Simulation summary

With r2SCAN+rVV10 shifted to the HSE06 gap, we obtain for Cs3 K1 S4 [Immm] a long-wavelength limit of the optical refractive index n_∞ of 1.83, a high-frequency relative permittivity of 3.36, a n at 589 nm of 1.90, a long-wavelength birefringence of 0.193, a birefringence at 589 nm of 0.221 and a direct absorption onset at α = 1 μm⁻¹ of 2.80 eV.
Calculations on dibismuth tritelluride [C2/m] with HSE06 with spin–orbit coupling yield an electron effective mass of 0.13 mₑ. When Bi2Te3 (tetradymite, R-3m) is measured, the electron mass is 0.58 m_e (density-of-states).